Calculated properties

Within RPBE at r2SCAN's lattice, N_O in wurtzite ZnO (charge state 0, Cs symmetry, close to C3v) is found to have a ⟨d(N–Zn)⟩ over 4 Zn neighbors of the defect N of 1.932 Å.